First-principles data

At the r2SCAN+rVV10 level, trigonal NaMn(SCN)₃·3H₂O (space group P3̄, trigonal) shows a stiffness matrix element C$_{15}$ of 1.2 GPa.
According to r2SCAN+U, EuMnFeCmO$_6$ (space group F-43m) has a calculated bandgap of 0.00 eV.